Calculated properties

SiHCl2/Si-terminated TaSi2(10-12) with an Ta precoverage of 17.7 nm⁻², surface cell area 1.53 nm² by r2SCAN+rVV10//rev-vdW-DF2 (remark: the same calculation in rev-vdW-DF2 missed its lab check on clean surfaces; an adsorbed state may be short-lived; the layer has a lower arrangement that the search missed) => reaction energy to form it from the gases HCl, SiH4 and H2 -4.25 eV
monoclinic hafnium(IV) oxide (P21/c), N_O-Sn_Hf complex, global-minimum configuration found for each charge state by r2SCAN meta-GGA (remark: its two charges lie on unlike sites or axes; not checked against measurements) => (2+/+) CTL above the VBM 0.95 eV, dε(+2/+1)/dP, referenced to the VBM 2 meV/GPa, shift per unit pressure of the (+2/+1) trap depth measured from the conduction band edge, E_C − E_T 3 meV/GPa